First-principles data

## cubic ZnRuNiGe in F$\bar{4}$3m, No. 216
r2SCAN results
average partial charge on nickel by Bader partitioning: -0.08 e
average partial charge on ruthenium by Bader partitioning: -0.56 e
average partial charge on zinc by Bader partitioning: 0.43 e
average partial charge on germanium by Bader partitioning: 0.21 e